Task: estimate the r2SCAN+U result for SrTiF6 [Fm-3m].
Answer: magnetization M 0.00 μB per atom

Task: estimate the PBE+U result for Mn2F5 [C2/c] (remark: the magnetic order is undecided).
Answer: magnetization M 0.14 μB per atom

Task: estimate the PBE result for LaRhBi [Pnma].
Answer: magnetization M 0.00 μB per atom

Q: What does r2SCAN give for half-Heusler YAuSn [F-43m]?
A: The magnetization M is 0.00 μB per atom.

Task: estimate the PBE result for Ni3Ga [Pm-3m].
Answer: magnetization M 0.20 μB per atom
Experimentally, Ni3Ga (Pm-3m) has a saturation moment per atom of 0.029 μB (doped with 0.1 at.% Fe; printed per Fe atom, magnetization).

Task: estimate the r2SCAN result for Gd6Tl2BN [Fm-3m].
Answer: magnetization M 0.00 μB per atom

Q: What does r2SCAN give for Rb3CrO3 [P63/mcm]?
A: The magnetization M is 0.00 μB per atom.

Q: What does PBE give for C14 TmOs2 (remark: 4f moments left out)?
A: The magnetization M is 0.00 μB per atom.

Q: What does PBE give for CeRh6Sb [Fm-3m]?
A: The magnetization M is 0.00 μB per atom.

Task: estimate the r2SCAN+U result for Cr5O6 [Cmmm].
Answer: magnetization M 0.00 μB per atom

Task: estimate the r2SCANh result for Lu2CdO4 [Fd-3m].
Answer: magnetization M 0.00 μB per atom

Q: What does r2SCAN give for MnNi6Ge [Fm-3m]?
A: The magnetization M is 0.80 μB per atom.

Task: estimate the r2SCAN result for Hf2Ir2PbBi [P-4m2].
Answer: magnetization M 0.00 μB per atom

Q: What does r2SCAN give for MnPdZn [I4mm]?
A: The magnetization M is 1.38 μB per atom.

Task: estimate the PBE result for Ni2AsSe [P-6m2].
Answer: magnetization M 0.00 μB per atom

Task: estimate the r2SCAN+rVV10 result for Cs2VF6 [P-3m1] (remark: the magnetic order is undecided).
Answer: magnetization M 0.11 μB per atom

Q: What does r2SCAN+D4 give for XeO3 [Pnma]?
A: The magnetization M is 0.00 μB per atom.

Q: What does r2SCAN give for ordered CoGa0.5Al0.5 [P4/mmm]?
A: The magnetization M is 0.00 μB per atom.

Task: estimate the r2SCAN+rVV10 result for Li3ScBi2 [Ibam].
Answer: magnetization M 0.00 μB per atom

Task: estimate the r2SCAN+rVV10 result for monoclinic Ag3VO4.
Answer: magnetization M 0.00 μB per atom

Task: estimate the r2SCAN result for BaPa2O6 [P-31m].
Answer: magnetization M 0.00 μB per atom

Q: What does r2SCAN+rVV10 give for PdTcBr6 [C2/m]?
A: The magnetization M is 0.00 μB per atom.

Task: estimate the r2SCAN+rVV10 result for Zr3N3SeCl [R-3m].
Answer: magnetization M 0.00 μB per atom

Q: What does r2SCAN give for Ca2MgP2 [Ibam]?
A: The magnetization M is 0.00 μB per atom.